According to r2SCAN, an O atom (neighbours Ga at 1.84 Å (which has 4 O), Zn at 1.89 Å (4 O), Zn at 1.95 Å (4 O)) in a-InGaZnO<sub>4</sub> (low density, 5.53 g/cc) (quenched structure 8, no defects) (remark: not checked against measurements; a learned potential made the glass) has an O 1s XPS binding energy shift (initial-state approximation) referenced to the mean of all O sites in the defect-free film of -0.03 eV.